We ran r2SCAN meta-GGA on a gold-for-palladium substitution (next to 1 In, 6 Pd and 7 Ti) in Ti2Pd3In in P-3m1 (sublattice concentration 1/18) and found that its N(E) within ~0.4 eV of EF is 0.838 states/eV per atom.

We ran r2SCAN meta-GGA on Ta2RuPt in I4/mmm and found that its N(E) within ~0.4 eV of EF is 0.693 states/eV per atom.

When antiperovskite Fe3ZnC is calculated with DFT (PBEsol), the N(E) within ~0.4 eV of EF is 0.839 states/eV per atom, the spin polarization ratio near the Fermi energy is -46.65 % and the highest spin moment of any atom is 1.363 μB.

We ran optB88-vdW on SnGe3 in Cm and found that its N(E) within ~0.4 eV of EF is 0.078 states/eV per atom.

We ran DFT (PBEsol) on CoAl3 in P-3m1 and found that its N(E) within ~0.4 eV of EF is 0.583 states/eV per atom, its spin polarization ratio near the Fermi energy is -18.44 % and its highest spin moment of any atom is 0.531 μB.

When KLaFe2O6 in P4/mmm is calculated with DFT-LDA, the N(E) within ~0.4 eV of EF is 0.281 states/eV per atom and the highest spin moment of any atom is 2.995 μB.

When lanthanum monosilicide in Cmcm is calculated with HSE06 hybrid DFT, the N(E) within ~0.4 eV of EF is 0.560 states/eV per atom, the arithmetic mean of the Voigt and Reuss shear moduli is 50.12 GPa, the modulus of elasticity (Hill average) is 121.4 GPa, the Poisson's ratio (Hill) is 0.211, the speed of sound (longitudinal, polycrystalline) is 5.019 km/s and the polycrystalline transverse sound velocity is 3.038 km/s.

When a silver-for-molybdenum substitution in molybdenum diphosphide in Cmc21 (dopant: Ag, 8.33%) is calculated with HSE06 hybrid DFT, the N(E) within ~0.4 eV of EF is 0.119 states/eV per atom.

When a neutral palladium monovacancy (site 2 of 5) in NbPd14Au in P4/mmm (supercell size: 32 atoms) is calculated with HSE03, the N(E) within ~0.4 eV of EF is 0.795 states/eV per atom.

We ran MS-B86bl on Mn substituting for Mg (next to 4 Mg and 12 Zn) in Mg3IrZn8 in P3m1 (1 in 9) and found that its N(E) within ~0.4 eV of EF is 0.256 states/eV per atom, its spin polarization ratio near the Fermi energy is -16.98 %, its total magnetic moment per cell is 2.579 μB and its highest spin moment of any atom is 3.669 μB.

When a vanadium-for-tungsten substitution in WCr in Pm-3m (dopant: V, 6.25%) is calculated with HSE06 hybrid DFT, the N(E) within ~0.4 eV of EF is 0.341 states/eV per atom.

When a hafnium-for-titanium substitution in MgTi3N in R-3m (sublattice concentration 1/21) is calculated with HSE06 hybrid DFT, the N(E) within ~0.4 eV of EF is 0.492 states/eV per atom.

We ran r2SCAN+SOC on W3P in C2 and found that its N(E) within ~0.4 eV of EF is 0.573 states/eV per atom.

We ran DFT-LDA on a neutral arsenic monovacancy in InGa2N2As in Imm2 (supercell size: 30 atoms) and found that its N(E) within ~0.4 eV of EF is 0.117 states/eV per atom.

We ran MN15-L on Mg6Rh2Pd in P-3m1 and found that its N(E) within ~0.4 eV of EF is 0.342 states/eV per atom.

When Ge7Si5C4 in P1 is calculated with r2SCAN+SOC, the N(E) within ~0.4 eV of EF is 0.131 states/eV per atom.